DFT results

Task: estimate the PET-OMAD-S (machine-learned potential) result for IrCu8 (space group I4/mmm, no. 139).
Answer: lowest optical phonon at the zone centre (negative if imaginary) 116.7 cm⁻¹

Task: estimate the rVV10 result for Cr2Se2ClI (space group Pmm2).
Answer: lowest optical phonon at the zone centre (negative if imaginary) 55.88 cm⁻¹

Q: What does SevenNet-l3i5 (machine-learned potential) give for Fe4Pt3Pd2 (space group C2/m, no. 12) (remark: doubtful: it relaxed to a cell whose proportions differ from the given one's by over 8%)?
A: The lowest optical phonon at the zone centre (negative if imaginary) is 49.71 cm⁻¹.

Q: What does DFT (PBEsol) give for Cs2SnZn2Te4 (space group C2/m)?
A: The lowest optical phonon at the zone centre (negative if imaginary) is 39.29 cm⁻¹.